Calculated properties

With r2SCAN+rVV10, we obtain for the reaction WF6 → WF5* + F* at a full inhibitor layer of bis(dimethylamino)dimethylsilane (bound by SiMe2(NMe2)2 + H* → SiC4H12N* + C2H7N; 1.8 per nm²), less one molecule per cell, on amorphous Al2O3 surface with an OH density of 7.2 nm⁻² (1.11 nm² cell) (remark: one patch of a glass that a learned potential made; other bonds change too; the slab has a lower form) a reacting W-O distance at the transition state of 1.75 Å, a reacting F-Al distance at the transition state of 1.70 Å and a reacting W-F distance at the transition state of 2.67 Å.
Calculations on the reaction O-H* + Ru(C6H6)(chd) → O-Ru(chd)(C6H6·H)* (Ru(C6H6)(chd) = (benzene)(1,3-cyclohexadiene)ruthenium) on amorphous HfO2 surface with an OH density of 6.7 nm⁻² (1.19 nm² cell) with r2SCAN+rVV10 (remark: this method missed its lab check on barriers; a lower path may exist; one patch of a glass that a learned potential made) yield an activation barrier relative to the adsorbed state of 1.90 eV and an energy of the transition state with respect to the separated reactants of 0.66 eV.
Calculations on the third transition state in the aqueous cleavage of the Si-N bond of Si(NH2)2(OH)-NHSiH3 (a cluster model of silicon nitride) by HF with HCl (3 further explicit waters, etchant at 1 mol/L, its parts already together, associative path; at this point: H transfer) with B3LYP-D4/C-PCM yield a Si–N(leaving group) distance of 1.822 Å and an imaginary frequency (absolute value) of 536 1/cm.
With r²SCAN, we obtain for Y2Rh3Ge [R-3m] an a (hexagonal axes) of 5.570 Å and a lattice parameter c (hexagonal setting) of 11.826 Å.